Computed values

Calculations on Si₂GeO₆ (C222, no. 21) with PBEsol (remark: doubtful: it includes the strain energy of another functional's geometry) yield a mixing energy relative to SiO₂ and GeO₂ in the P6222 structure of 4.037 meV/atom.